DFT results

r2SCAN meta-GGA run on Cu₂HgSnSe₃S [Cm] finished: crystallographic density D_x = 6.231 g/cm³, average nearest-neighbor distance = 2.400 Å, lattice parameter along the a axis = 8.189 Å, b-axis length = 8.205 Å, c = 6.980 Å, β (conventional cell) = 125.6 deg
HSE06 hybrid DFT run on Ba6TiO8 [Fm-3m] finished: crystallographic density D_x = 5.544 g/cm³, average nearest-neighbor distance = 2.372 Å, lattice parameter along the a axis = 10.62 Å, mean separation ⟨d⟩ between barium and its 6 closest neighbors = 2.701 Å
DFT (PBEsol) run on Hf₈NbC₆ [C2/m] finished: crystallographic density D_x = 12.32 g/cm³, average nearest-neighbor distance = 2.236 Å, lattice parameter along the a axis = 5.626 Å, b-axis length = 9.746 Å, c = 8.051 Å, β (conventional cell) = 103.5 deg
r2SCAN meta-GGA run on Cs₆Sn₂Bi₅Sb [P1] finished: crystallographic density D_x = 5.450 g/cm³, average nearest-neighbor distance = 3.388 Å, lattice parameter along the a axis = 8.948 Å, b-axis length = 8.948 Å, c = 9.877 Å, mean separation ⟨d⟩ between antimony and its 2 closest neighbors = 2.964 Å
r2SCAN meta-GGA run on Pb₂Sn₂Te₃S [P4/mmm] finished: crystallographic density D_x = 6.944 g/cm³, average nearest-neighbor distance = 3.162 Å, lattice parameter along the a axis = 6.351 Å, c = 6.324 Å, mean separation ⟨d⟩ between sulfur and its 6 closest neighbors = 3.171 Å, mean separation ⟨d⟩ between tellurium and its 6 closest neighbors = 3.171 Å
r2SCAN meta-GGA run on In₃GaAlAs₃Sb₂ [Cm] finished: crystallographic density D_x = 5.264 g/cm³, average nearest-neighbor distance = 2.591 Å, lattice parameter along the a axis = 35.50 Å, b-axis length = 4.318 Å, c = 7.504 Å, β (conventional cell) = 93.96 deg
HSE06+D3 run on HfZrTiSe₆ [P312] finished: crystallographic density D_x = 5.942 g/cm³, average nearest-neighbor distance = 2.588 Å, lattice parameter along the a axis = 6.382 Å, c = 6.271 Å, mean separation ⟨d⟩ between hafnium and its 6 closest neighbors = 2.649 Å, mean separation ⟨d⟩ between zirconium and its 6 closest neighbors = 2.670 Å
DFT (PBEsol) run on TaNi₂ [Fmmm] finished: crystallographic density D_x = 12.93 g/cm³, average nearest-neighbor distance = 2.569 Å, mean separation ⟨d⟩ between nickel and its 12 closest neighbors = 2.669 Å
r2SCAN meta-GGA run on Ni3Pt5Si4 [I-42m] finished: crystallographic density D_x = 12.25 g/cm³, average nearest-neighbor distance = 2.383 Å, lattice parameter along the a axis = 5.498 Å, c = 11.33 Å, mean separation ⟨d⟩ between platinum and its 10 closest neighbors = 2.632 Å, mean separation ⟨d⟩ between nickel and its 10 closest neighbors = 2.622 Å
r2SCAN meta-GGA run on Ce₂Co₃IrB₄C₂ [C222] finished: crystallographic density D_x = 8.745 g/cm³, average nearest-neighbor distance = 1.886 Å, lattice parameter along the a axis = 5.171 Å, b-axis length = 10.17 Å, c = 5.175 Å, mean separation ⟨d⟩ between iridium and its 4 closest neighbors = 2.140 Å
r2SCAN meta-GGA run on Mg₂Hg₈SeS₇Te₂ [C2] finished: crystallographic density D_x = 6.703 g/cm³, average nearest-neighbor distance = 2.569 Å, lattice parameter along the a axis = 6.075 Å, b-axis length = 29.70 Å, c = 6.075 Å, β (conventional cell) = 90.06 deg
DFT (PBEsol) run on TaNbNi2Pt2 [Pmm2] finished: crystallographic density D_x = 15.21 g/cm³, average nearest-neighbor distance = 2.647 Å, lattice parameter along the a axis = 3.744 Å, b-axis length = 8.211 Å, c = 5.548 Å, mean separation ⟨d⟩ between niobium and its 12 closest neighbors = 2.723 Å